DFT-r2SCAN gives Mo2C in R-3m an imaginary dielectric function ε2 (interband only) at 0.5 eV of 40, an imaginary dielectric function ε2 (interband only) at 0.75 eV of 32, an imaginary dielectric function ε2 (interband only) at 1 eV of 28, an imaginary dielectric function ε2 (interband only) at 1.25 eV of 24, an imaginary dielectric function ε2 (interband only) at 1.5 eV of 29 and an imaginary dielectric function ε2 (interband only) at 2 eV of 16.

DFT-r2SCAN gives Bi3 Rh4 Sr2 in Cmce an imaginary dielectric function ε2 (interband only) at 0.5 eV of 65, an imaginary dielectric function ε2 (interband only) at 0.75 eV of 59, an imaginary dielectric function ε2 (interband only) at 1 eV of 38, an imaginary dielectric function ε2 (interband only) at 1.25 eV of 30, an imaginary dielectric function ε2 (interband only) at 1.5 eV of 20 and an imaginary dielectric function ε2 (interband only) at 2 eV of 14.

DFT-r2SCAN predicts that Mo1 Ni4 Pd3 in I4/mmm has an imaginary dielectric function ε2 (interband only) at 3 eV of 14 and an imaginary dielectric function ε2 (interband only) at 5 eV of 5.8.

DFT-r2SCAN gives Ga4 In7 in P-6m2 an imaginary dielectric function ε2 (interband only) at 0.5 eV of 279, an imaginary dielectric function ε2 (interband only) at 0.75 eV of 129, an imaginary dielectric function ε2 (interband only) at 1 eV of 77, an imaginary dielectric function ε2 (interband only) at 1.25 eV of 51, an imaginary dielectric function ε2 (interband only) at 1.5 eV of 39 and an imaginary dielectric function ε2 (interband only) at 2 eV of 21.

DFT-r2SCAN gives Pd1 Si3 Y2 in P6/mmm an imaginary dielectric function ε2 (interband only) at 0.5 eV of 25, an imaginary dielectric function ε2 (interband only) at 0.75 eV of 14, an imaginary dielectric function ε2 (interband only) at 1 eV of 12, an imaginary dielectric function ε2 (interband only) at 1.25 eV of 14, an imaginary dielectric function ε2 (interband only) at 1.5 eV of 15 and an imaginary dielectric function ε2 (interband only) at 2 eV of 24.

DFT-r2SCAN predicts that Ti5VC5 in C2/m has an imaginary dielectric function ε2 (interband only) at 3 eV of 15 and an imaginary dielectric function ε2 (interband only) at 5 eV of 12.

r2SCAN+rVV10 predicts that In5SnBi2 in Pbam has an imaginary dielectric function ε2 (interband only) at 0.5 eV of 195, an imaginary dielectric function ε2 (interband only) at 0.75 eV of 108, an imaginary dielectric function ε2 (interband only) at 1 eV of 79, an imaginary dielectric function ε2 (interband only) at 1.25 eV of 56, an imaginary dielectric function ε2 (interband only) at 1.5 eV of 39 and an imaginary dielectric function ε2 (interband only) at 2 eV of 24.

DFT-r2SCAN gives Ga1 In2 Sc1 in P4/mmm an imaginary dielectric function ε2 (interband only) at 3 eV of 13 and an imaginary dielectric function ε2 (interband only) at 5 eV of 7.8.

DFT-r2SCAN gives ScIr4ZnGa2 in P4/mmm an imaginary dielectric function ε2 (interband only) at 0.5 eV of 20, an imaginary dielectric function ε2 (interband only) at 0.75 eV of 20, an imaginary dielectric function ε2 (interband only) at 1 eV of 15, an imaginary dielectric function ε2 (interband only) at 1.25 eV of 17, an imaginary dielectric function ε2 (interband only) at 1.5 eV of 16 and an imaginary dielectric function ε2 (interband only) at 2 eV of 15.

DFT-r2SCAN gives Pd2CuAl in Fm-3m an imaginary dielectric function ε2 (interband only) at 0.5 eV of 38, an imaginary dielectric function ε2 (interband only) at 0.75 eV of 21, an imaginary dielectric function ε2 (interband only) at 1 eV of 10, an imaginary dielectric function ε2 (interband only) at 1.25 eV of 5.9, an imaginary dielectric function ε2 (interband only) at 1.5 eV of 6.3 and an imaginary dielectric function ε2 (interband only) at 2 eV of 10.

DFT-r2SCAN gives In1 Nb1 Ni1 in I4mm an imaginary dielectric function ε2 (interband only) at 3 eV of 20 and an imaginary dielectric function ε2 (interband only) at 5 eV of 11.

DFT-r2SCAN predicts that Al1 B1 Ba2 Pd6 in R-3m has an imaginary dielectric function ε2 (interband only) at 0.5 eV of 33, an imaginary dielectric function ε2 (interband only) at 0.75 eV of 23, an imaginary dielectric function ε2 (interband only) at 1 eV of 24, an imaginary dielectric function ε2 (interband only) at 1.25 eV of 24, an imaginary dielectric function ε2 (interband only) at 1.5 eV of 15 and an imaginary dielectric function ε2 (interband only) at 2 eV of 19.

DFT-r2SCAN predicts that Li4 P3 in Pnma has an imaginary dielectric function ε2 (interband only) at 0.5 eV of 1.6, an imaginary dielectric function ε2 (interband only) at 0.75 eV of 2.0, an imaginary dielectric function ε2 (interband only) at 1 eV of 2.0, an imaginary dielectric function ε2 (interband only) at 1.25 eV of 2.1, an imaginary dielectric function ε2 (interband only) at 1.5 eV of 3.1 and an imaginary dielectric function ε2 (interband only) at 2 eV of 7.4.

DFT-r2SCAN gives Ni3Rh2 in Immm an imaginary dielectric function ε2 (interband only) at 3 eV of 14 and an imaginary dielectric function ε2 (interband only) at 5 eV of 4.7.

DFT-r2SCAN predicts that Ca2 Ge1 Ni3 in R-3m has an imaginary dielectric function ε2 (interband only) at 3 eV of 6.7 and an imaginary dielectric function ε2 (interband only) at 5 eV of 6.2.

DFT-r2SCAN gives Ba2 In1 Tl1 in Amm2 an imaginary dielectric function ε2 (interband only) at 0.5 eV of 29, an imaginary dielectric function ε2 (interband only) at 0.75 eV of 28, an imaginary dielectric function ε2 (interband only) at 1 eV of 44, an imaginary dielectric function ε2 (interband only) at 1.25 eV of 31, an imaginary dielectric function ε2 (interband only) at 1.5 eV of 21 and an imaginary dielectric function ε2 (interband only) at 2 eV of 21.